Within r2SCAN with HSE06 band edges, a Be-on-B substitution in cubic boron monoarsenide (best-case growth conditions for incorporation, μ_Be = -0.71 eV and μ_B = -0.24 eV with the elemental standard states as zero) (remark: not checked against measurements) is found to have an energy of formation for net charge -1 with the electron chemical potential at the VBM of 1.31 eV and a defect formation energy with E_F halfway between the VBM and CBM of 0.39 eV.

Interstitial C in rhombohedral BaTiO3 (R3m) (in the growth that favours it most, with chemical potentials relative to the elements of 0 eV for C) was studied in r2SCAN with HSE06 band edges (remark: a lower state may be missing; not checked against measurements), where its energy of formation for net charge -2 with the electron chemical potential at the VBM equals 11.87 eV and its defect formation energy with E_F halfway between the VBM and CBM equals 1.87 eV.

A Cr-on-Mg substitution in normal spinel magnesium aluminium oxide (best-case growth conditions for incorporation, μ_Cr = 0 eV and μ_Mg = -2.14 eV with the elemental standard states as zero) was studied in r2SCAN with HSE06 band edges (remark: an unsure finite-size correction; not checked against measurements), where its energy of formation for net charge +4 with the electron chemical potential at the VBM equals -6.08 eV and its energy of formation for net charge +3 with the electron chemical potential at the VBM equals -5.86 eV.

Interstitial Co in alpha-Ga2O3 (R-3c) (in the growth that favours it most, with chemical potentials relative to the elements of 0 eV for Co) was studied in r2SCAN with HSE06 band edges (remark: a lower state may be missing; an unsure finite-size correction; not checked against measurements), where its energy of formation for net charge +4 with the electron chemical potential at the VBM equals -6.49 eV, its energy of formation for net charge +3 with the electron chemical potential at the VBM equals -6.14 eV and its defect formation energy with E_F halfway between the VBM and CBM equals 0.81 eV.

Within r2SCAN+rVV10 with HSE06 band edges, a Cl-on-Se substitution in 2H-molybdenum(IV) selenide (P63/mmc, no. 194) (best-case growth conditions for incorporation, μ_Cl = -1.8 eV and μ_Se = -1.13 eV with the elemental standard states as zero) (remark: not converged with the cell's size; not checked against measurements) is found to have an energy of formation for net charge 0 with the electron chemical potential at the VBM of 1.35 eV.

Within r2SCAN with HSE06 band edges, a Sb-on-Li substitution in LiNbO3-type lithium metatantalate (best-case growth conditions for incorporation, μ_Sb = 0 eV and μ_Li = -2.64 eV with the elemental standard states as zero) (remark: not checked against measurements) is found to have an energy of formation for net charge +3 with the electron chemical potential at the VBM of -7.67 eV and an energy of formation for net charge +2 with the electron chemical potential at the VBM of -4.86 eV.

A Sn-on-Y substitution in cubic yttrium sesquioxide (Ia-3, no. 206) (Wyckoff position 8a, coordinated by 6 O at 2.28 Å on average, μ_Sn = 0 eV and μ_Y = 0 eV referenced to the pure elements) was studied in r2SCAN with HSE06 band edges (remark: not checked against measurements), where its energy of formation for net charge +1 with the electron chemical potential at the VBM equals 2.51 eV, its energy of formation for net charge 0 with the electron chemical potential at the VBM equals 6.92 eV, its energy of formation for net charge -1 with the electron chemical potential at the VBM equals 10.54 eV, its energy of formation for net charge -2 with the electron chemical potential at the VBM equals 15.89 eV, its energy of formation for net charge -3 with the electron chemical potential at the VBM equals 21.35 eV and its defect formation energy with E_F halfway between the VBM and CBM equals 5.34 eV.

A Sc-on-Nb substitution in zeta-diniobium pentoxide (best-case growth conditions for incorporation, μ_Sc = -8.41 eV and μ_Nb = -7.36 eV with the elemental standard states as zero) was studied in r2SCAN with HSE06 band edges (remark: not checked against measurements), where its energy of formation for net charge 0 with the electron chemical potential at the VBM equals 3.83 eV, its energy of formation for net charge -2 with the electron chemical potential at the VBM equals 6.04 eV and its defect formation energy with E_F halfway between the VBM and CBM equals 1.98 eV.

Within r2SCAN with HSE06 band edges, Ti at an interstitial site in diamond cubic elemental silicon (Fd-3m, no. 227) (at the chemical-potential limit giving the lowest formation energy, Δμ(Ti) = -1.66 eV (elemental reference)) (remark: a lower state may be missing; the defect may not keep this charge in a larger cell; an unsure finite-size correction) is found to have an energy of formation for net charge +3 with the electron chemical potential at the VBM of 2.38 eV.

Fe at an interstitial site in B1 magnesium monoxide (at the chemical-potential limit giving the lowest formation energy, Δμ(Fe) = 0 eV (elemental reference)) was studied in r2SCAN with HSE06 band edges (remark: a lower state may be missing; not checked against measurements), where its energy of formation for net charge +2 with the electron chemical potential at the VBM equals 1.64 eV, its energy of formation for net charge +1 with the electron chemical potential at the VBM equals 5.12 eV, its energy of formation for net charge 0 with the electron chemical potential at the VBM equals 10.36 eV, its energy of formation for net charge -1 with the electron chemical potential at the VBM equals 17.21 eV and its defect formation energy with E_F halfway between the VBM and CBM equals 8.18 eV.

Au at an interstitial site in alpha-trisilicon tetranitride (at the chemical-potential limit giving the lowest formation energy, Δμ(Au) = 0 eV (elemental reference)) was studied in r2SCAN with HSE06 band edges (remark: a lower state may be missing; an unsure finite-size correction; not checked against measurements), where its energy of formation for net charge -4 with the electron chemical potential at the VBM equals 26.43 eV and its energy of formation for net charge -5 with the electron chemical potential at the VBM equals 32.38 eV.

Within HSE06 hybrid DFT, a Cr-on-C substitution in 4H-carborundum (P63mc, no. 186) (site 2a, first shell 4 × Si at 1.89 Å on average, μ_i = μ_i(elemental)) (remark: a hybrid suits this metal reservoir poorly; not checked against measurements) is found to have an energy of formation for net charge -1 with the electron chemical potential at the VBM of 9.87 eV.

Within r2SCAN with HSE06 band edges, Cr at an interstitial site in baddeleyite (zirconium(IV) oxide) (at the chemical-potential limit giving the lowest formation energy, Δμ(Cr) = 0 eV (elemental reference)) (remark: a lower state may be missing; the defect may not keep this charge in a larger cell; an unsure finite-size correction; not checked against measurements) is found to have an energy of formation for net charge +6 with the electron chemical potential at the VBM of -8.39 eV.

Si at an interstitial site in cuprite (red copper oxide) (at the chemical-potential limit giving the lowest formation energy, Δμ(Si) = -5.92 eV (elemental reference)) was studied in r2SCAN with HSE06 band edges (remark: a lower state may be missing; not checked against measurements), where its energy of formation for net charge +2 with the electron chemical potential at the VBM equals 6.34 eV, its energy of formation for net charge +1 with the electron chemical potential at the VBM equals 6.86 eV, its energy of formation for net charge 0 with the electron chemical potential at the VBM equals 7.44 eV and its energy of formation for net charge -1 with the electron chemical potential at the VBM equals 8.91 eV.

A Mo-on-La substitution in A-lanthanum sesquioxide (Δμ_i = 0 for all elements, relative to the elemental phases) was studied in HSE06 hybrid DFT (remark: a hybrid suits this metal reservoir poorly; not checked against measurements), where its energy of formation for net charge -1 with the electron chemical potential at the VBM equals 10.06 eV and its energy of formation for net charge -2 with the electron chemical potential at the VBM equals 14.38 eV.

Within r2SCAN with HSE06 band edges, a Hf-on-Ti substitution in cubic perovskite strontium titanium trioxide (best-case growth conditions for incorporation, μ_Hf = -9.84 eV and μ_Ti = -8.87 eV with the elemental standard states as zero) (remark: not checked against measurements) is found to have an energy of formation for net charge 0 with the electron chemical potential at the VBM of 0.35 eV and a defect formation energy with E_F halfway between the VBM and CBM of 0.35 eV.

A Na-on-Cd substitution in hexagonal cadmium(II) selenide (best-case growth conditions for incorporation, μ_Na = -1.98 eV and μ_Cd = -1.42 eV with the elemental standard states as zero) was studied in r2SCAN+rVV10 with HSE06 band edges + a hydrogenic model with r2SCAN's band mass (remark: not checked against measurements), where its energy of formation for net charge 0 with the electron chemical potential at the VBM equals 1.45 eV.

Within r2SCAN with HSE06 band edges, a S-on-O substitution in α-aluminum(III) oxide (R-3c, no. 167) (best-case growth conditions for incorporation, μ_S = 0 eV and μ_O = -3.44 eV with the elemental standard states as zero) (remark: an unsure finite-size correction; not checked against measurements) is found to have an energy of formation for net charge +4 with the electron chemical potential at the VBM of -2.40 eV and an energy of formation for net charge +3 with the electron chemical potential at the VBM of -0.97 eV.

Within r2SCAN with HSE06 band edges, a B-on-Al substitution in zincblende aluminium arsenide (F-43m, no. 216) (best-case growth conditions for incorporation, μ_B = -0.24 eV and μ_Al = -1.25 eV with the elemental standard states as zero) (remark: not checked against measurements) is found to have an energy of formation for net charge 0 with the electron chemical potential at the VBM of 1.27 eV, an energy of formation for net charge -1 with the electron chemical potential at the VBM of 3.79 eV and a defect formation energy with E_F halfway between the VBM and CBM of 1.27 eV.

Within r2SCAN+rVV10 with HSE06 band edges, N at an interstitial site in rhombohedral indium(II) selenide (at the chemical-potential limit giving the lowest formation energy, Δμ(N) = -1.03 eV (elemental reference)) (remark: a lower state may be missing; not checked against measurements) is found to have an energy of formation for net charge +1 with the electron chemical potential at the VBM of 3.75 eV, an energy of formation for net charge 0 with the electron chemical potential at the VBM of 3.55 eV, an energy of formation for net charge -1 with the electron chemical potential at the VBM of 3.85 eV, an energy of formation for net charge -2 with the electron chemical potential at the VBM of 5.84 eV and a defect formation energy with E_F halfway between the VBM and CBM of 3.27 eV.

Within r2SCAN+rVV10 with HSE06 band edges, a F-on-Se substitution in orthorhombic germanium(II) selenide (best-case growth conditions for incorporation, μ_F = -3.34 eV and μ_Se = -0.45 eV with the elemental standard states as zero) (remark: not checked against measurements) is found to have an energy of formation for net charge +1 with the electron chemical potential at the VBM of 0.76 eV, an energy of formation for net charge 0 with the electron chemical potential at the VBM of 1.79 eV, an energy of formation for net charge -1 with the electron chemical potential at the VBM of 2.41 eV and a defect formation energy with E_F halfway between the VBM and CBM of 1.44 eV.

La on Hf's site in HfO2 (P42/nmc) (in the growth that favours it most, with chemical potentials relative to the elements of -8.22 eV for La and -9.07 eV for Hf) was studied in r2SCAN with HSE06 band edges (remark: not checked against measurements), where its energy of formation for net charge -1 with the electron chemical potential at the VBM equals 3.83 eV, its energy of formation for net charge -2 with the electron chemical potential at the VBM equals 9.56 eV and its defect formation energy with E_F halfway between the VBM and CBM equals 0.65 eV.

Mg on Al's site in AlSb (F-43m) (in the growth that favours it most, with chemical potentials relative to the elements of -0.82 eV for Mg and -0.48 eV for Al) was studied in r2SCAN+rVV10 with HSE06 band edges + a hydrogenic model with r2SCAN's band mass (remark: not checked against measurements), where its energy of formation for net charge 0 with the electron chemical potential at the VBM equals 1.12 eV.

Er on Zr's site in HfZrO4 (P-1) (an ordered alloy, in the growth that favours it most, with chemical potentials relative to the elements of -8.1 eV for Er and -9.04 eV for Zr) was studied in r2SCAN with HSE06 band edges + a polaron self-interaction correction (remark: the guest's 4f shell is frozen; not checked against measurements), where its energy of formation for net charge 0 with the electron chemical potential at the VBM equals 1.82 eV.